DFT results

We ran r²SCAN+rVV10 on aniline adsorbed on Si(110), with one H on each top Si atom (intact molecule, surface coverage 0.80 nm^-2) and found that its min. nonbonded d(C···H), C in adsorbate, H in surface is 2.69 angstrom.
We ran r²SCAN+rVV10 on Co(EtCp)2 adsorbed on α-cristobalite SiO2(101) with 4.9 single silanols per nm² (intact molecule, surface coverage 0.61 nm^-2) and found that its min. nonbonded d(C···H), C in adsorbate, H in surface is 2.21 angstrom, its largest change in cobalt-carbon bond length on adsorption is -0.021 angstrom and its maximum change in C–C bond length upon adsorption is 0.014 angstrom.